Simulation summary

Calculations on hexagonal niobium diboride (+3.6% biaxial strain in the (10-10) plane) with DFT-r2SCAN yield a volume of 9.7 Å^3/atom.
With DFT-r2SCAN, we obtain for Nb2AlSn3 in Fdd2, No. 43 a volume of 22.0 Å^3/atom.